pristine Mo(110), reaction SiMe3(OMe) → C4H11OSi* + H* (by C-H scission; SiMe3(OMe) = methoxytrimethylsilane), 1.12 nm² cell / r2SCAN+rVV10 / C-H distance at the transition state (a bond that the reaction breaks) 1.45 Å / lower bound on the transition state's imaginary frequency 1123 cm-1 / zero-point correction to the transition-state energy (relative to the separated reactants) -0.17 eV
otherwise clean GaN(10-10) surface, reaction CH3* + H* → CH4(g) (recombinative desorption) at two bonded surface atoms (Ga-CH3 and N-H), 1.32 nm² cell / r2SCAN+rVV10 / C-H distance at the transition state (a bond that the reaction forms) 1.37 Å / Ga-C distance at the transition state (a bond that the reaction breaks) 2.20 Å / N-H distance at the transition state (a bond that the reaction breaks) 1.46 Å / lower bound on the transition state's imaginary frequency 1503 cm-1